RuAl [Pm-3m], dissolved Li, rich limits set by the pure elements or spontaneous vacancies, ignoring other compounds by r2SCAN (remark: this method missed its lab check; this route is in doubt) -> Q (V_Ru mechanism, equilibrium, Ru-rich, from the most stable site) 3.78 eV, Q (V_Al mechanism, equilibrium, Ru-rich, from the most stable site) 6.01 eV, Q (V_Ru mechanism, equilibrium, Al-rich, from the most stable site) 2.36 eV, Q (V_Al mechanism, equilibrium, Al-rich, from the most stable site) 10.28 eV